{"compound": "trigonal B2Cl8RbTl", "space_group": "P-3", "method": "r²SCAN+rVV10 shifted to the HSE06 gap", "ordinary refractive index at 589 nm": 1.75, "refractive index along the c axis at 589 nm": 1.74}
{"compound": "orthorhombic AlLa4Pd3", "space_group": "Pmm2", "method": "r²SCAN", "plasma frequency ω_p [eV]": 2.86, "root mean square (RMS) electron velocity on the Fermi surface [×10⁵ m/s]": 3.24, "interconnect figure of merit ρλ [×10⁻¹⁶ Ω m²]": 21.3, "ħω_p,min [eV]": 2.02, "Drude plasma energy (maximum over directions) [eV]": 3.20, "resistivity–mean free path product along the best axis [×10⁻¹⁶ Ω m²]": 17.1}
{"compound": "tetragonal Ga2MgSe4", "space_group": "I-42m", "method": "r²SCAN+rVV10", "bulk modulus [GPa]": 44}
{"compound": "tetragonal La3MgPd2", "space_group": "P4/mmm", "method": "r²SCAN", "absolute value of the nuclear quadrupole coupling constant of palladium [MHz]": 14.7, "frequency of the uppermost Pd NQR line [MHz]": 4.40}